First-principles data

[PBE0-D3(BJ)] gaseous Sc(Me-amd)3, Me-amd: N,N'-dimethylacetamidinato: permanent dipole moment = 0.64 D, HOMO energy, E_HOMO = -5.42 eV, computed HOMO/LUMO gap, ΔEH-L = 5.12 eV, zero-point vibrational correction = 1029.7 kJ mol⁻¹, standard molar entropy at 298 K = 741 J/(mol K), strongest infrared absorption peak, harmonic wavenumber = 1605 cm-1
[PBE0-D3(BJ)] gaseous Li(NH2): permanent dipole moment = 4.85 D, HOMO energy, E_HOMO = -4.71 eV, computed HOMO/LUMO gap, ΔEH-L = 3.76 eV, zero-point vibrational correction = 61.7 kJ mol⁻¹, standard molar entropy at 298 K = 224 J/(mol K), strongest infrared absorption peak, harmonic wavenumber = 835 cm-1
[scalar-relativistic r2SCAN] isolated neutral Kr–Lu diatomic system, lowest-lying state found, taken as positive with the positive pole at Lu: dipole at 1.4 Å internuclear separation = 0.06 D, dipole at 1.5 Å internuclear separation = -0.10 D, dipole at 1.6 Å internuclear separation = -0.47 D, dipole at 1.8 Å internuclear separation = -1.56 D, dipole at 2 Å internuclear separation = -2.70 D, dipole at 2.2 Å internuclear separation = -3.50 D
[ωB97M-V without VV10//ωB97X-D3(BJ)] gaseous BH2(SiH3), name: (silyl)borane: permanent dipole moment = 0.37 D
[PBE0-D3(BJ)] gaseous Te(NHMe)2: permanent dipole moment = 1.93 D, HOMO energy, E_HOMO = -5.99 eV, computed HOMO/LUMO gap, ΔEH-L = 5.51 eV, zero-point vibrational correction = 284.1 kJ mol⁻¹, standard molar entropy at 298 K = 369 J/(mol K), strongest infrared absorption peak, harmonic wavenumber = 474 cm-1
[ωB97M-V without VV10//ωB97X-D3(BJ)] gaseous Si2H3, name: disilenyl radical: permanent dipole moment = 1.02 D
[scalar-relativistic r2SCAN] an isolated pair of neutral Si and Co atoms, lowest electronic state found, positive if the Co end is positive: dipole at 1.1 Å internuclear separation = -1.53 D, dipole at 1.2 Å internuclear separation = -1.00 D, dipole at 1.3 Å internuclear separation = -0.39 D, dipole at 1.4 Å internuclear separation = 0.16 D, dipole at 1.5 Å internuclear separation = 0.22 D, dipole at 1.6 Å internuclear separation = 0.50 D
[PBE0-D3(BJ)] gaseous [MgPh2]2: permanent dipole moment = 2.04 D, HOMO energy, E_HOMO = -6.60 eV, computed HOMO/LUMO gap, ΔEH-L = 5.28 eV, zero-point vibrational correction = 948.2 kJ mol⁻¹, standard molar entropy at 298 K = 712 J/(mol K), strongest infrared absorption peak, harmonic wavenumber = 726 cm-1
[ωB97X-D3(BJ)] gaseous BH2N(CH3)2: total dipole moment = 2.03 D
[scalar-relativistic r2SCAN] isolated neutral As–Pd diatomic system, lowest-lying state found, taken as positive with the positive pole at Pd: dipole at 2.2 Å internuclear separation = 2.08 D
[PBE0-D3(BJ)] gaseous [Au(iPr-fmd)]2, iPr-fmd: N,N'-diisopropylformamidinato: permanent dipole moment = 0.01 D, HOMO energy, E_HOMO = -5.31 eV, computed HOMO/LUMO gap, ΔEH-L = 5.02 eV, zero-point vibrational correction = 1144.6 kJ mol⁻¹, standard molar entropy at 298 K = 712 J/(mol K), strongest infrared absorption peak, harmonic wavenumber = 1684 cm-1
[scalar-relativistic r2SCAN] isolated neutral Cd–Lu diatomic system, lowest-lying state found, taken as positive with the positive pole at Lu: dipole at 0.4 Å internuclear separation = 4.92 D, dipole at 0.45 Å internuclear separation = 0.39 D, dipole at 0.5 Å internuclear separation = 1.57 D, dipole at 0.6 Å internuclear separation = 4.40 D, dipole at 0.7 Å internuclear separation = 4.75 D, dipole at 0.8 Å internuclear separation = 4.74 D
[rev-vdW-DF2] gaseous Pb2Br4, the dimer of PbBr2, from the crystal with space group Pnma, 4 formula units per primitive cell: permanent dipole moment = 3.95 D, minimum harmonic wave number = 29 cm-1
[scalar-relativistic r2SCAN] isolated neutral H–Li diatomic system, lowest-lying state found, taken as positive with the positive pole at Li: dipole at 1.2 Å internuclear separation = 5.14 D
[ωB97X-D3(BJ)] gaseous CH3CH2SH: total dipole moment = 1.69 D
[ωB97M-V without VV10//ωB97X-D3(BJ)] gaseous ZnCl2(OH2), name: aquadichlorozinc: permanent dipole moment = 4.71 D
[ωB97X-D3(BJ)] gaseous ScBr2Cl: total dipole moment = 0.03 D
[scalar-relativistic r2SCAN] isolated neutral V–Au diatomic system, lowest-lying state found, taken as positive with the positive pole at Au: dipole at 0.3 Å internuclear separation = 1.58 D, dipole at 0.35 Å internuclear separation = 1.51 D, dipole at 0.4 Å internuclear separation = -1.44 D, dipole at 0.45 Å internuclear separation = -1.50 D, dipole at 0.5 Å internuclear separation = -1.34 D, dipole at 0.6 Å internuclear separation = -3.44 D
[ωB97M-V without VV10//ωB97X-D3(BJ)] gaseous Hf(NMe2)(OH), name: (dimethylamido)(hydroxo)hafnium: permanent dipole moment = 1.87 D
[PBE0-D3(BJ)] gaseous [MnCl2]2 (remark: a ground state's spin is unsure): permanent dipole moment = 0.02 D, HOMO energy, E_HOMO = -8.27 eV, computed HOMO/LUMO gap, ΔEH-L = 5.69 eV, zero-point vibrational correction = 13.9 kJ mol⁻¹, standard molar entropy at 298 K = 420 J/(mol K), strongest infrared absorption peak, harmonic wavenumber = 420 cm-1
[scalar-relativistic r2SCAN] an isolated pair of neutral Hf and Pt atoms, lowest electronic state found, positive if the Pt end is positive: dipole at 0.45 Å internuclear separation = -1.44 D, dipole at 0.5 Å internuclear separation = -2.02 D, dipole at 0.6 Å internuclear separation = -2.00 D, dipole at 0.7 Å internuclear separation = 0.93 D, dipole at 0.8 Å internuclear separation = -4.21 D, dipole at 0.9 Å internuclear separation = -4.48 D
[ωB97M-V without VV10//ωB97X-D3(BJ)] gaseous Hf(NH2)3, name: triamidohafnium: permanent dipole moment = 0.01 D
[ωB97M-V without VV10//ωB97X-D3(BJ)] gaseous ZnEt2, name: diethylzinc (DEZ): permanent dipole moment = 0.20 D
[scalar-relativistic r2SCAN] isolated neutral Fe–Lu diatomic system, lowest-lying state found, taken as positive with the positive pole at Lu: dipole at 1.3 Å internuclear separation = 1.90 D, dipole at 1.4 Å internuclear separation = 1.62 D, dipole at 1.5 Å internuclear separation = 1.41 D, dipole at 1.6 Å internuclear separation = 1.34 D, dipole at 1.8 Å internuclear separation = 0.84 D, dipole at 2 Å internuclear separation = 1.31 D